DFT results

r2SCAN gives tetragonal LaNiRhSbP [#129] a minimum Rh–P interatomic distance of 2.37 Å, a minimum Ni–Sb interatomic distance of 2.54 Å and a minimum La–P interatomic distance of 3.17 Å.

r2SCAN+U predicts that cubic Fr₂RbCeCl₆ [#225] has a minimum Ce–Cl interatomic distance of 2.75 Å, a minimum Rb–Cl interatomic distance of 3.10 Å and a minimum Fr–Cl interatomic distance of 4.14 Å.

r2SCAN gives monoclinic Hf₃ZnAl₃ [#12] a minimum Zn–Al interatomic distance of 2.50 Å, a minimum Al–Al interatomic distance of 2.58 Å, a minimum Hf–Zn interatomic distance of 2.81 Å and a minimum Hf–Al interatomic distance of 2.83 Å.

r2SCAN gives hexagonal Ti₃Rh₂Pd₃ [#189] a minimum Ti–Rh interatomic distance of 2.57 Å and a minimum Rh–Pd interatomic distance of 2.75 Å.

r2SCAN predicts that Ca2AgSn8 [P4/mmm] has a minimum Ag–Sn interatomic distance of 2.93 Å, a minimum Ca–Sn interatomic distance of 3.32 Å and a minimum Sn–Sn interatomic distance of 3.35 Å.

r2SCAN gives Ti6Mo5Ni [Cmmm] a minimum Ti–Mo interatomic distance of 2.67 Å and a minimum Ti–Ni interatomic distance of 2.68 Å.

r2SCAN gives tetragonal Sc₂MgRh₄Ga [#123] a minimum Rh–Ga interatomic distance of 2.68 Å, a minimum Sc–Rh interatomic distance of 2.68 Å and a minimum Mg–Rh interatomic distance of 2.72 Å.

r2SCAN predicts that CuMgZn2S4 [I-42m] has a minimum Cu–S interatomic distance of 2.29 Å, a minimum Zn–S interatomic distance of 2.33 Å and a minimum Mg–S interatomic distance of 2.44 Å.

r2SCAN predicts that FrPdF3 [Pm-3m] has a minimum Pd–F interatomic distance of 2.21 Å and a minimum Fr–F interatomic distance of 3.12 Å.

r2SCAN+rVV10 gives tetragonal Cs₃Hg₂Br₅Cl₂ [#139] a minimum Hg–Cl interatomic distance of 2.61 Å, a minimum Hg–Br interatomic distance of 2.78 Å, a minimum Cs–Cl interatomic distance of 3.40 Å and a minimum Cs–Br interatomic distance of 3.68 Å.

r2SCAN gives monoclinic NiPt₈Ga₂ [#12] a minimum Pt–Ga interatomic distance of 2.53 Å and a minimum Ni–Pt interatomic distance of 2.60 Å.

r2SCAN gives Ag4Au8Ga [Pmm2] a minimum Au–Ga interatomic distance of 2.42 Å, a minimum Au–Au interatomic distance of 2.85 Å and a minimum Ag–Au interatomic distance of 2.86 Å.

r2SCAN gives FeNiP [P4/nmm] a minimum Ni–P interatomic distance of 2.15 Å and a minimum Fe–P interatomic distance of 2.29 Å.

r2SCAN predicts that monoclinic Pt₅Ag₆ [#12] has a minimum Pt–Pt interatomic distance of 2.73 Å and a minimum Ag–Ag interatomic distance of 2.75 Å.

r2SCAN+rVV10 predicts that trigonal BaCd₂BiSb [#156] has a minimum Cd–Sb interatomic distance of 2.92 Å, a minimum Cd–Bi interatomic distance of 2.95 Å and a minimum Ba–Sb interatomic distance of 3.50 Å.

r2SCAN+rVV10 gives rhombohedral LiTlO [#166] a minimum Li–O interatomic distance of 1.96 Å and a minimum Tl–O interatomic distance of 2.53 Å.

r2SCAN gives tetragonal LaTiSn [#129] a minimum Ti–Sn interatomic distance of 2.91 Å and a minimum La–Sn interatomic distance of 3.28 Å.

r2SCAN+rVV10 gives Tl4SrBr6 [R-3c] a minimum Sr–Br interatomic distance of 2.99 Å and a minimum Tl–Br interatomic distance of 3.30 Å.

r2SCAN+rVV10 predicts that SbOF3 [P42/mnm] has a minimum Sb–F interatomic distance of 1.86 Å and a minimum Sb–O interatomic distance of 1.88 Å.

r2SCAN predicts that monoclinic Y₂PtSn [#11] has a minimum Pt–Sn interatomic distance of 2.91 Å and a minimum Y–Pt interatomic distance of 2.92 Å.

r2SCAN gives monoclinic Sc₄Co₄Ga [#12] a minimum Co–Co interatomic distance of 2.17 Å, a minimum Co–Ga interatomic distance of 2.45 Å and a minimum Sc–Co interatomic distance of 2.63 Å.

r2SCAN+U gives orthorhombic KNiVO₄·H₂O [#31] a minimum O–H interatomic distance of 0.98 Å, a minimum V–O interatomic distance of 1.67 Å, a minimum Ni–O interatomic distance of 2.01 Å and a minimum K–O interatomic distance of 2.67 Å.

r2SCAN gives monoclinic ZnIn₅Ga [#15] a minimum Zn–Ga interatomic distance of 2.67 Å, a minimum Zn–In interatomic distance of 2.80 Å and a minimum In–Ga interatomic distance of 3.02 Å.

r2SCAN predicts that tetragonal Cu₄Zn₃Ga [#123] has a minimum Cu–Ga interatomic distance of 2.54 Å and a minimum Cu–Zn interatomic distance of 2.54 Å.